{"formula": "Al2Ga2InAs5", "sg": "Imm2", "xc": "LDA", "volume [Å³ per atom]": 23}
{"formula": "Ga5N2P2As", "sg": "R3m", "case": "on the lattice of Al5N2P2As", "xc": "MACE-MPA-0 (machine-learned potential)", "remark": "without LO-TO splitting", "top optical phonon [cm⁻¹]": 543}
{"formula": "PbHf", "sg": "Cmcm", "xc": "LDA", "computed band gap [eV]": 0.0}
{"formula": "AlCuZr", "sg": "P-6m2", "xc": "SevenNet-0 (machine-learned potential)", "remark": "doubtful", "bulk modulus [GPa]": 115}
{"formula": "Ca2Rh3Ni2B4", "sg": "Fmmm", "xc": "r2SCAN+rVV10", "energy of formation [eV per atom]": -0.5}
{"formula": "SnW2S3Se3", "sg": "Cm", "xc": "DD-RSH-CAM+SOC", "computed band gap [eV]": 0.5}
{"formula": "orthorhombic SiS2", "sg": "Ibam", "case": "-0.75% uniaxial strain along [010]", "xc": "PBEsol+D3(BJ)", "remark": "doubtful: it relaxed to a cell whose proportions differ from the given one's by over 8%", "computed band gap [eV]": 2.4}
{"formula": "CuSO4", "sg": "I-4", "xc": "r²SCAN", "net moment [μB per atom]": 0.2}
{"formula": "L21 InPd2Gd", "case": "+2% equibiaxial strain in (001)", "xc": "GGA-PBEsol", "remark": "without LO-TO splitting", "top optical phonon [cm⁻¹]": 147}
{"formula": "Sr4As2ClBr", "sg": "P2/m", "case": "+2% biaxial strain in the (100) plane, other dimensions held", "xc": "HSE", "computed smallest direct gap [eV]": 2.034}
{"formula": "LiZrIrSn", "sg": "F-43m", "xc": "r²SCAN", "static permittivity": 27}
{"formula": "Z-phase CrTaN", "sg": "P4/nmm", "xc": "GGA-PBEsol", "density of states within about 0.2 eV of the Fermi level [states/eV per atom]": 0.343, "shear modulus (Hill average) [GPa]": 188.6, "Young's modulus (Hill average) [GPa]": 473.9, "elastic constant C11 [GPa]": 616.9, "elastic constant C12 [GPa]": 270.1, "elastic constant C13 [GPa]": 152.6}
{"formula": "RuRhZnSn", "sg": "F-43m", "xc": "r2SCAN+SOC", "density of states within about 0.2 eV of the Fermi level [states/eV per atom]": 0.288, "mean Fermi velocity [10⁵ m/s]": 7.787}
{"formula": "ZnHg2MgTe4", "sg": "R3m", "xc": "r2SCAN+D3(BJ)-ATM", "volume [Å³ per atom]": 33}
{"formula": "epsilon-Ni3N", "case": "+2.4% equibiaxial strain in (10-10)", "xc": "r2SCAN+rVV10", "density of states within about 0.2 eV of the Fermi level [states/eV per atom]": 0.572, "energy relative to the unstrained cell [meV/atom]": 10.28, "mean in-plane stress, positive in tension [GPa]": 6.979}
{"formula": "InHgAsSe", "sg": "R3m", "xc": "GGA-PBEsol", "elastic constant C44 [GPa]": 17.64, "Poisson's ratio (Hill average)": 0.331, "longitudinal speed of sound in a polycrystal [km/s]": 3.424, "transverse speed of sound in a polycrystal [km/s]": 1.722, "elastic Debye temperature [K]": 188.0}